| Formula | Space group | Case | Method | Remark | LTC at 300 K with the defect modelled solely by changes in interatomic force constants [W/(m·K)] |
|---|---|---|---|---|---|
| beta-Ga2O3 | No. 12 | Mn incorporated on the Ga sublattice (Mn_Ga), octahedral Ga site, charge state +1, 3 unpaired electrons, no free-carrier scattering, 1×10²⁰ cm⁻³, direction-averaged | r²SCAN + T-matrix and Boltzmann transport | this method missed its lab check on dopants that give free carriers; the defect's scattering is probably a little low; leaves out scattering by the defect's spin or reorientation | 17.9 |